According to the relaxation of a second structure type (r²SCAN+rVV10), zinc-blende palladium monohydride has an E<sub>g</sub> (DFT, rock-salt phase) of 0.00 eV.